[DD-PBE0 on HSE06 geometries] HfZrO4 [Pc], Si on Hf's site next to interstitial O, polar orthorhombic phase, Hf and Zr in alternate (001) planes, charge -1, spin 1/2, about C1 symmetry, nucleus: Zr with 8 O at 2.10 to 2.39 Å, 2.14 Å from the atom with the most spin (remark: this charge is never the stable one; the sign means little, as η is near 1): e²qQ/h (⁹¹Zr) = 37.3 MHz